First-principles data

r2SCAN-D4/SMD//B3LYP-D4 run on oxidative attack of aqueous HO2⁻ on the Ge–Si bond of the GeH2F–SiH3 cluster model of SiGe, 1 M etchant, +3 explicit H2O, multi-step oxidation (remark: this method missed its lab check) finished: free-energy difference at 25 °C (first intermediate, an adduct, minus separated reactants) = 13.3 kJ/mol, G(INT2) − G(separated reactants), bond intact, 25 °C = -6.9 kJ/mol, ΔG_IM3 relative to the separated reactants, broken bond left unreplaced, 25 °C = -1.5 kJ/mol, Gibbs energy of the fourth transition state relative to the separated reactants (Ge-O forms and O-O breaks, 25 °C) = 22.4 kJ/mol, Gibbs free energy of the product complex relative to the separated reactants at 25 °C = -463.2 kJ/mol
PBE0-D3(BJ)/SMD//B3LYP-D4 run on aqueous Ge-O scission with HF2⁻ as the etching species (Ge(OH)F2-OGe(OH)3 cluster for GeO2), 3 added explicit waters, c(etchant) = 1 mol/L, along the associative path (remark: this method missed its lab check) finished: free-energy difference at 25 °C (first intermediate, an adduct, minus separated reactants) = -13.5 kJ/mol, Gibbs free energy of TS2 (Ge–F bond formation with H transfer) relative to the separated reactants at 25 °C = 4.6 kJ/mol, ΔG of the second intermediate vs. separated reactants (adduct, 25 °C) = -24.5 kJ/mol, G(TS3, Ge-O breaking) − ΣG(isolated reactants) at 25 °C = -5.8 kJ/mol
LC-ωPBE-D3(BJ)/SMD//B3LYP-D4 run on the aqueous cleavage of the Si-O bond of Si(OSiH3)2(OH)-OSiH3 (a cluster model of SiO2) by HF with H3PO4, 3 further explicit waters, etchant at 1 mol/L, its parts already together, associative path (remark: this method missed its lab check) finished: free-energy difference at 25 °C (first intermediate, an adduct, minus separated reactants) = 36.9 kJ/mol